Simulation summary

[PBE+D3] AgGaSSe [P3m1]: density of states within about 0.2 eV of the Fermi energy = 0.401 states/eV per atom
[rev-vdW-DF2] Ge2Ga2Se5 [P-3m1]: density of states within about 0.2 eV of the Fermi energy = 0.181 states/eV per atom
[DFT-LDA] BrMoPZr [Pmm2]: density of states within about 0.2 eV of the Fermi energy = 0.498 states/eV per atom, mean Fermi speed = 2.304 10⁵ m/s
[GGA-PBEsol] B2 GaRu: density of states within about 0.2 eV of the Fermi energy = 0.941 states/eV per atom, mean Fermi speed = 4.625 10⁵ m/s